Computed values

[r2SCAN ΔSCF on r2SCAN+rVV10 geometries] α-cristobalite SiO2(101) with 4.9 single silanols per nm², O atom (in C3H7O2V; bonded to V) of the adsorbed product of the step O-VO(OiPr)2* + H → O-VO(OiPr)* + iPrOH (earlier: VO(OiPr)3 binds at O-H and loses OiPr as iPrOH), coverage 0.61 per nm² (remark: its lab check passed, but had no case like this; the product may have lower forms): O 1s binding energy (referenced to the vacuum level of the adsorbate-free surface, calibrated to one measured line) = 536.16 eV, O 1s CLS relative to the substrate component = -1.81 eV, ΔBE_initial(O 1s) vs. substrate peak = -0.66 eV, final-state contribution to the O 1s core-level shift relative to the substrate peak = -1.15 eV
[HSE06 ΔSCF on r2SCAN+rVV10 geometries] pristine AlN (10-10) facet, O atom (in C12H10Co2O6; bonded to C, and to Al of the surface; O-C 1.19 Å, O-surface Al 2.02 Å) of reacted dicobalt hexacarbonyl tert-butylacetylene (rearranged), surface concentration Γ = 0.59 nm⁻² (remark: its lab check passed, but had no case like this; other products may be lower; less sure, as electrons probably drifted into a level that the hole pulls down): O 1s binding energy (referenced to the vacuum level of the adsorbate-free surface, calibrated to one measured line) = 538.77 eV
[r2SCAN ΔSCF on r2SCAN+rVV10 geometries] bare anatase-phase TiO₂ (101) substrate, O atom (bonded to O and 2 Ti of the surface) of adsorbed atomic O, surface concentration Γ = 0.86 nm⁻²: O 1s binding energy (referenced to the vacuum level of the adsorbate-free surface, calibrated to one measured line) = 538.07 eV, O 1s CLS relative to the substrate component = 2.48 eV, ΔBE_initial(O 1s) vs. substrate peak = 2.03 eV, final-state contribution to the O 1s core-level shift relative to the substrate peak = 0.45 eV
[RPBE ΔSCF on r2SCAN+rVV10 geometries] clean W(110) surface, O atom (in C5H7CuO2; bonded to C and Cu) of the adsorbed product of the step Cu(acac)2 → Cu(acac)* + acac*, surface concentration Γ = 0.88 nm⁻² (remark: its lab check passed, but had no case like this; the product may have lower forms): O 1s core-level binding energy (CLBE, Fermi-level reference, aligned to one measured peak) = 531.23 eV
[HSE06 ΔSCF on r2SCAN+rVV10 geometries] OH- and H-passivated Ge(100)-2×1 (one of each per dimer, OH lining one side of the row and H the other), surface O atom (bonded to H, and to Si of the adsorbate; accepting an H bond from O; 0.4 Å above the adsorbate-free surface's top heavy atom) beside reacted Si2H6 (split into H3OSi (with OH from the slab, on Ge) and H4Si (with no bond to the surface)), surface concentration Γ = 0.78 nm⁻² (remark: its lab check passed, but had no case like this; other products may be lower): O 1s binding energy (referenced to the vacuum level of the adsorbate-free surface, calibrated to one measured line) = 537.32 eV
[PBEsol ΔSCF on r2SCAN+rVV10 geometries] amorphous HfO₂ with 6.7 OH groups/nm², surface O atom (bonded to 3 Hf, and to Si of the adsorbate; 2.5 Å below the adsorbate-free surface's top heavy atom) beside intact adsorbed SiH2, surface concentration Γ = 0.84 nm⁻² (remark: its lab check passed, but had no case like this; one small patch, and a learned potential made the glass; at best metastable, as a reacted form is lower; a bond of the surface opens): O 1s binding energy (referenced to the vacuum level of the adsorbate-free surface, calibrated to one measured line) = 535.27 eV, O 1s CLS relative to the substrate component = 0.76 eV
[RPBE ΔSCF on r2SCAN+rVV10 geometries] TiN(111), with a full layer of NH in the places of the next N, O atom (in H2O, which has no bond to the surface; bonded to 2 H; accepting an H bond from N, donating an H bond to O) of reacted H2O2 (split into O (on Ti) and H2O (with no bond to the surface)), coverage 1.08 per nm² (remark: its lab check passed, but had no case like this; an idealized termination; other products may be lower; a charge-transfer final state, so the main line may lie higher): O 1s core-level binding energy (CLBE, Fermi-level reference, aligned to one measured peak) = 532.97 eV
[HSE06 ΔSCF on r2SCAN+rVV10 geometries] hydroxylated wurtzite ZnO(0001) surface with 5.6 OH per nm² in bridge sites, surface O atom (bonded to Zn, and to Sn of the adsorbate; accepting an H bond from O; 0.5 Å above the adsorbate-free surface's top heavy atom) beside the adsorbed product of the step O-Sn(iPr)(NMe2)2* + H2O → O-Sn(iPr)(NMe2)(OH)* + HNMe2 (earlier: Sn(iPr)(NMe2)3 binds at O-H and loses NMe2 as HNMe2), surface concentration Γ = 0.92 nm⁻² (remark: its lab check passed, but had no case like this; the slab has an unscreened polarization field; the slab's own field lowers the top's lines by roughly 0.2 eV against the substrate's; the product may have lower forms): O 1s binding energy (referenced to the vacuum level of the adsorbate-free surface, calibrated to one measured line) = 532.04 eV, O 1s CLS relative to the substrate component = -1.07 eV
[HSE06 ΔSCF on r2SCAN+rVV10 geometries] bare GaN(10-10), O atom (bonded to O, and to N of the surface) of intact adsorbed O2, coverage 1.01 per nm² (remark: its lab check passed, but had no case like this; less sure, as electrons probably drifted into a level that the hole pulls down): O 1s binding energy (referenced to the vacuum level of the adsorbate-free surface, calibrated to one measured line) = 537.94 eV
[PBEsol ΔSCF on r2SCAN+rVV10 geometries] dimerized Si(100) (2×1) with a monolayer of Cl, one on each dimer atom, O atom (in C4H12O4Ti; bonded to C and Ti; O-C 1.40 Å, O-Ti 1.77 Å) of reacted Ti(OMe)4 (turned into C4H12ClO4Ti (with Cl from the slab, on Si)), surface concentration Γ = 0.85 nm⁻² (remark: its lab check passed, but had no case like this; other products may be lower): O 1s binding energy (referenced to the vacuum level of the adsorbate-free surface, calibrated to one measured line) = 537.15 eV
[r2SCAN ΔSCF] TaC(001)/monoclinic HfO₂(001)/TaC(001), O atom (bonded to 2 Hf at 1.96 to 1.98 Å with an angle of 107°; 2.3 Å from the defect's centre; 3.4 Å into the monoclinic HfO2(001) from the electrode's outer plane) at an O vacancy (2.1 Å into the monoclinic HfO2(001) from the electrode's outer plane) in a stack (remark: atoms' shifts narrowly missed their lab check; one small model of the interface; the stack has a lower, rebuilt form; atoms move off their sites; the oxide's binding energies are probably too high): O 1s XPS peak position in binding energy (EF = 0, calibrated to one measured peak) = 530.77 eV
[r2SCAN ΔSCF on r2SCAN+rVV10 geometries] NH₂- and NH-covered beta-phase Si₃N₄(0001) (6.0 and 6.0 per nm², respectively), O atom (in C6H14O3V; bonded to V) of the adsorbed product of the step N-H* + VO(OiPr)3 → N-VO(OiPr)2* + iPrOH, surface concentration Γ = 0.67 nm⁻² (remark: its lab check passed, but had no case like this; the product may have lower forms; less sure, as electrons probably drifted into a level that the hole pulls down): O 1s binding energy (referenced to the vacuum level of the adsorbate-free surface, calibrated to one measured line) = 534.78 eV
[PBEsol ΔSCF on r2SCAN+rVV10 geometries] am-Al₂O₃ with a surface F concentration of 7.2 at./nm², surface O atom (bonded to 3 Al, and to Ga of the adsorbate; 2.0 Å below the adsorbate-free surface's top heavy atom) beside intact adsorbed GaEt3, surface concentration Γ = 0.90 nm⁻² (remark: its lab check passed, but had no case like this; one small patch, and a learned potential made the glass; the surface is metastable, as it has a lower form; a bond of the surface opens): O 1s binding energy (referenced to the vacuum level of the adsorbate-free surface, calibrated to one measured line) = 538.46 eV, O 1s CLS relative to the substrate component = 0.72 eV
[PBEsol ΔSCF on r2SCAN+rVV10 geometries] bare θ-TaN(0001), ending in Ta, O atom (bonded to 3 Ta of the surface) of reacted acetic acid (split into C2H3O (on Ta), O (on Ta) and H (on Ta)), surface concentration Γ = 1.12 nm⁻² (remark: its lab check passed, but had no case like this; the surface is metastable, as it has a lower form; other products may be lower): O 1s core-level binding energy (CLBE, Fermi-level reference, aligned to one measured peak) = 530.77 eV
[PBEsol ΔSCF on r2SCAN+rVV10 geometries] hydroxylated bixbyite In2O3(111), with 3.4 bridging OH per nm², O atom (in C2F3O2; bonded to C, and to In of the surface; one of 2 alike) of the adsorbed product of the step OH* + CF3COOH → O2CCF3* + H2O, coverage 0.56 per nm² (remark: its lab check passed, but had no case like this; the product may have lower forms): O 1s binding energy (referenced to the vacuum level of the adsorbate-free surface, calibrated to one measured line) = 536.67 eV, O 1s CLS relative to the substrate component = 2.62 eV
[RPBE ΔSCF on r2SCAN+rVV10 geometries] clean Ni(111) surface, O atom (in CO; bonded to C) of reacted Mo(CO)6 (split into C5MoO5 (on Ni) and CO (on Ni)), surface concentration Γ = 1.20 nm⁻² (remark: its lab check passed, but had no case like this; other products may be lower): O 1s core-level binding energy (CLBE, Fermi-level reference, aligned to one measured peak) = 530.71 eV
[HSE06 ΔSCF on r2SCAN+rVV10 geometries] (-111)-oriented monoclinic ZrO₂ after surface hydroxylation (4.5 × 10¹⁴ OH/cm² in bridging sites), O atom (bonded to C, and to Zr of the surface) of intact adsorbed dicobalt hexacarbonyl tert-butylacetylene, surface concentration Γ = 0.75 nm⁻² (remark: its lab check passed, but had no case like this; at best metastable, as a reacted form is lower; less sure, as electrons probably drifted into a level that the hole pulls down): O 1s binding energy (referenced to the vacuum level of the adsorbate-free surface, calibrated to one measured line) = 538.77 eV, O 1s CLS relative to the substrate component = 4.14 eV
[HSE06 ΔSCF on r2SCAN+rVV10 geometries] hydroxylated β-Ga2O3(010), with 5.8 terminal OH and 5.8 bridging OH per nm², surface O atom (bonded to 2 Ga; accepting an H bond from N; 1.8 Å below the adsorbate-free surface's top heavy atom; one of 2 alike) beside reacted Hf(NMe2)4 (turned into C8H26HfN4 (with H2 from the slab, on O)), coverage 0.73 per nm² (remark: its lab check passed, but had no case like this; other products may be lower): O 1s binding energy (referenced to the vacuum level of the adsorbate-free surface, calibrated to one measured line) = 534.63 eV, O 1s CLS relative to the substrate component = -1.13 eV
[PBEsol ΔSCF on r2SCAN+rVV10 geometries] clean amorphous InGaZnO₄ surface, surface O atom (bonded to 3 Zn, and to Hf of the adsorbate; 1.6 Å below the adsorbate-free surface's top heavy atom) beside the adsorbed product of the step Hf(NMe2)3* → Hf(NMe2)2* + NMe2* (earlier: Hf(NMe2)4 dissociates at its bond to NMe2), surface concentration Γ = 0.86 nm⁻² (remark: its lab check passed, but had no case like this; one small patch, and a learned potential made the glass; the product may have lower forms): O 1s binding energy (referenced to the vacuum level of the adsorbate-free surface, calibrated to one measured line) = 536.04 eV, O 1s CLS relative to the substrate component = -0.05 eV
[PBEsol ΔSCF on r2SCAN+rVV10 geometries] hydroxylated hexagonal La2O3(0001), with 10.0 OH per nm², surface O atom (bonded to H and 2 La, and to Ta of the adsorbate; donating an H bond to O; 0.1 Å below the adsorbate-free surface's top heavy atom) beside the adsorbed product of the step O-H* + O-Ta(NMe2)4* → (O)2Ta(NMe2)3* + HNMe2 (earlier: Ta(NMe2)5 binds at O-H and loses NMe2 as HNMe2), coverage 0.83 per nm² (remark: its lab check passed, but had no case like this; one of several forms of this termination; the surface is metastable, as it has a lower form; the product may have lower forms; a little less sure, as it converged slowly): O 1s binding energy (referenced to the vacuum level of the adsorbate-free surface, calibrated to one measured line) = 534.70 eV
[RPBE ΔSCF on r2SCAN+rVV10 geometries] bare Pd(111), O atom (in O2; bonded to O, and to Pd of the surface) of reacted O3 (split into O2 (on Pd) and O (on Pd)), coverage 0.95 per nm² (remark: other products may be lower): O 1s core-level binding energy (CLBE, Fermi-level reference, aligned to one measured peak) = 530.68 eV
[RPBE ΔSCF on r2SCAN+rVV10 geometries] Ru(0001), with a quarter layer of O in hcp hollows (2×2), surface O atom (bonded to Ru, and to Si of the adsorbate; 0.8 Å above the adsorbate-free surface's top heavy atom) beside reacted SiH3(NEt2) (split into C4H11NSi (on O and Ru) and 2 × H (on Ru)), coverage 0.99 per nm² (remark: its lab check passed, but had no case like this; other products may be lower): O 1s core-level binding energy (CLBE, Fermi-level reference, aligned to one measured peak) = 529.28 eV
[HSE06 ΔSCF on r2SCAN+rVV10 geometries] pristine InP (110) facet, O atom (bonded to H and O, and to In of the surface) of intact adsorbed H2O2, surface concentration Γ = 0.68 nm⁻² (remark: its lab check passed, but had no case like this; at best metastable, as a reacted form is lower; less sure, as electrons probably drifted into a level that the hole pulls down): O 1s binding energy (referenced to the vacuum level of the adsorbate-free surface, calibrated to one measured line) = 538.84 eV
[RPBE ΔSCF on r2SCAN+rVV10 geometries] clean Cu(111) surface, O atom (in C4CoO4; bonded to C; O-C 1.14 Å; one of 2 alike) of reacted Co2(CO)8 (split into 2 × C4CoO4 (on Cu)), surface concentration Γ = 1.14 nm⁻² (remark: its lab check passed, but had no case like this; other products may be lower; a charge-transfer final state, so the main line may lie higher): O 1s core-level binding energy (CLBE, Fermi-level reference, aligned to one measured peak) = 533.10 eV
[r2SCAN ΔSCF on r2SCAN+rVV10 geometries] clean Ta(110) surface, O atom (bonded to 3 Ta of the surface) of reacted OH (split into O (on Ta) and H (on Ta)), surface concentration Γ = 0.81 nm⁻² (remark: other products may be lower): O 1s core-level binding energy (CLBE, Fermi-level reference, aligned to one measured peak) = 530.53 eV
[PBEsol ΔSCF on r2SCAN geometries] metal-insulator-metal stack of monoclinic (010) ZrO₂ with (001) TiN electrodes and an additional oxygen dose of 5.5 × 10¹⁴ atoms/cm², O atom (bonded to 3 Zr at 2.02 to 2.12 Å; 3.5 Å from the defect's centre; 4.2 Å into the monoclinic ZrO2(010) from the electrode's outer plane) at interstitial F (2.1 Å into the monoclinic ZrO2(010) from the electrode's outer plane) in a stack (remark: atoms' shifts narrowly missed their lab check; one small model of the interface; includes a wider rearrangement of the stack; the oxide's binding energies are probably too high): O 1s XPS peak position in binding energy (EF = 0, calibrated to one measured peak) = 530.43 eV
[PBEsol ΔSCF on r2SCAN+rVV10 geometries] a-Si₂N₂O whose surface holds 1.7 NH₂, 3.4 OH and 3.4 NH per nm², O atom (in HO2; bonded to O, and to Si of the surface) of the adsorbed product of the step NH2* + H2O2 → OOH* + NH3, surface concentration Γ = 0.85 nm⁻² (remark: its lab check passed, but had no case like this; one small patch, and a learned potential made the glass; the surface is metastable, as it has a lower form; the product may have lower forms; less sure, as electrons probably drifted into a level that the hole pulls down): O 1s binding energy (referenced to the vacuum level of the adsorbate-free surface, calibrated to one measured line) = 538.31 eV, O 1s CLS relative to the substrate component = 1.96 eV
[r2SCAN ΔSCF on r2SCAN+rVV10 geometries] bare C54-phase TiSi₂(001), O atom (in C3CoO3; bonded to C, and to Ti of the surface; O-C 1.18 Å, O-surface Ti 2.43 Å) of reacted Co(CO)3(NO) (split into C3CoO3 (on Si and Ti), N (on Si and Ti) and O (on Si and Ti)), surface concentration Γ = 0.64 nm⁻² (remark: its lab check passed, but had no case like this; the thin slab distorts; the surface is metastable, as it has a lower form; other products may be lower): O 1s core-level binding energy (CLBE, Fermi-level reference, aligned to one measured peak) = 532.79 eV
[HSE06 ΔSCF] β-Ga₂O₃(001) capped with amorphous SiO₂, mean line of the regular O atoms inside the β-Ga2O3 in a stack (remark: one small model of the interface): core-level O 1s binding energy (from the valence band maximum of β-Ga2O3, calibrated to one measured line) = 527.90 eV
[r2SCAN ΔSCF on r2SCAN+rVV10 geometries] bare MgO(100), surface O atom (bonded to Mg, and to C of the adsorbate; 2.0 Å above the adsorbate-free surface's top heavy atom) beside intact adsorbed Mo(CO)6, coverage 0.71 per nm² (remark: its lab check passed, but had no case like this; a bond of the surface opens): O 1s binding energy (referenced to the vacuum level of the adsorbate-free surface, calibrated to one measured line) = 535.84 eV, O 1s CLS relative to the substrate component = 1.97 eV, ΔBE_initial(O 1s) vs. substrate peak = 1.99 eV, final-state contribution to the O 1s core-level shift relative to the substrate peak = -0.02 eV
[HSE06 ΔSCF on r2SCAN+rVV10 geometries] OH-terminated 4H-SiC(0001) (one OH per surface Si atom), surface O atom (bonded to Si, and to Si of the adsorbate; level with the adsorbate-free surface's top heavy atom) beside the adsorbed product of the step O-H* + SiH3(NiPr2) → O-SiH3* + HNiPr2, surface concentration Γ = 1.02 nm⁻² (remark: its lab check passed, but had no case like this; an idealized termination; the product may have lower forms): O 1s binding energy (referenced to the vacuum level of the adsorbate-free surface, calibrated to one measured line) = 536.41 eV
[r2SCAN ΔSCF] orthorhombic Hf0.5Zr0.5O2 between W(001) electrodes with 6.0 more O per nm², added O atom (bonded to 2 Zr at 2.04 to 2.06 Å and 1 W at 2.07 Å; 1.9 Å into the orthorhombic Hf0.5Zr0.5O2 from the electrode's outer plane that the polarization points towards) at interstitial O (1.9 Å into the orthorhombic Hf0.5Zr0.5O2 from the electrode's outer plane that the polarization points towards) in a stack (remark: atoms' shifts narrowly missed their lab check; one small model of the interface; the stack has a lower, rebuilt form; includes a wider rearrangement of the stack; the oxide's binding energies are probably too high): O 1s XPS peak position in binding energy (EF = 0, calibrated to one measured peak) = 530.14 eV